Computed values

the lithium radium antimonide Li4RaSb2 in No. 166 was studied in r²SCAN, where its conduction-band effective mass equals 0.36 m_e. BaMn2Bi2 in I4/mmm (at 2 GPa) was studied in PBEsol+SOC, where its magnetic moment equals 0.00 Bohr magnetons per atom. Within evGW@r2SCAN, magnesium hexafluorogermanate (MgGeF6) in No. 225 (in the MgTiF6 lattice) is found to have a calculated smallest direct gap of 12.14 eV. Sc4Ga2CN in No. 164 was studied in GGA-PBEsol, where its DOS near E_F (about ±0.2 eV) equals 0.488 states/eV per atom, its G_Hill equals 70.31 GPa, its VRH Young's modulus equals 172.3 GPa, its single-crystal elastic constant C11 equals 207.8 GPa, its single-crystal elastic constant C12 equals 64.31 GPa and its single-crystal elastic constant C13 equals 47.11 GPa. Within GGA-PBEsol, the lithium lutetium scandium telluride Li3Lu2ScTe6 in No. 162 is found to have a calculated smallest direct gap of 1.299 eV. ZnSiPSb in No. 9 ((001) in-plane biaxial strain of -0.75%) was studied in GGA-PBEsol (remark: doubtful), where its low-frequency dielectric constant equals 15.7. Within GW (G0W0 from HSE06), cubic rubidium calcium bromide is found to have a calculated smallest direct gap of 7.176 eV. Within mBEEF, the lanthanum osmium silicide LaOsSi3 in No. 107 (in the LaFeSi3 lattice) is found to have a DOS near E_F (about ±0.2 eV) of 0.344 states/eV per atom.